DFT results

When monoclinic YAu3S3 (P2/c) is calculated with r2SCAN+rVV10, the calculated density is 7.74 g/cm^3 and the cohesive energy per atom is 4.43 eV per atom. We ran r2SCAN+rVV10 on trigonal Hf2SnO6 (P-3m1) and found that its volume per atom is 12 Å^3/atom.